First-principles data

Calculations on Ti7InH4 (P4/mmm, tetragonal) with DFT (PBEsol) yield a magnetic moment per atom of 0.0 μB per atom. With r2SCAN meta-GGA, we obtain for SrAg2In (Pmma, orthorhombic) a magnetic moment per atom of 0.0 μB per atom.